zinc-blende AlP in F-43m, neutral Al-on-P antisite, 54-atom cell, P-rich
functional: MACE-MPA-0 (machine-learned potential)
formation energy E_f: 4.45 eV

sodium indate (NaInO2) in R-3m, no. 166, neutral vacant sodium site, 28-atom cell, from the pure elements
functional: MACE-MPA-0 (machine-learned potential)
formation energy E_f: 3.09 eV

Nb1 O8 Ta1 Y2 in P2, no. 3, neutral vacant oxygen site (site 2 of 4), 24-atom cell, from the pure elements
functional: DFT-PBEsol
remark: doubtful: it includes the strain energy of another functional's geometry
formation energy E_f: 6.52 eV

C1 Hg1 Se1 Si1, neutral selenium antisite on the silicon site in a sheet, under +1.5% of biaxial strain in its plane, 36-atom cell, from the pure elements
functional: revPBE+D3(BJ)
remark: doubtful: it includes the strain energy of another functional's geometry
formation energy E_f: -1.22 eV

ScAlO3 in R3c, neutral O vacancy, 70-atom cell, from the pure elements
functional: RPBE
remark: doubtful: it includes the strain energy of another functional's geometry
formation energy E_f: 6.33 eV

In2SeS in P-3m1, neutral In interstitial, 32-atom cell, from the pure elements
functional: revPBE+D3(BJ)
remark: doubtful: it includes the strain energy of another functional's geometry
formation energy E_f: 1.18 eV

Al1 As3 In2 in I-4m2, no. 119, neutral vacant arsenic site (next to 2 Al and 2 In), 30-atom cell, from the pure elements
functional: PET-OMat-S (machine-learned potential)
formation energy E_f: 2.60 eV

Sb4 Se1 Te5 in P-1, no. 2, neutral vacant antimony site (next to 1 Se and 5 Te), 30-atom cell, from the pure elements
functional: PBE+D3(BJ)
formation energy E_f: 1.58 eV

Hf3 N5 Zr2 in R-3m, no. 166, neutral vacant zirconium site, 30-atom cell, from the pure elements
functional: DFT-PBE
remark: doubtful
formation energy E_f: 2.67 eV

ReRuB4 in P-6m2, neutral C interstitial, 24-atom cell, from the pure elements
functional: PET-OMat-S (machine-learned potential)
formation energy E_f: 5.29 eV

Au3Ag5 in P-6m2, neutral Ag vacancy (site 2 of 3), 24-atom cell, Ag-rich
functional: DFT-PBE
remark: doubtful
formation energy E_f: 0.63 eV

Si5 Sn3 in P-43m, no. 215, neutral lithium in an interstitial position, 32-atom cell, Sn-rich
functional: DFT-r2SCAN
formation energy E_f: 0.15 eV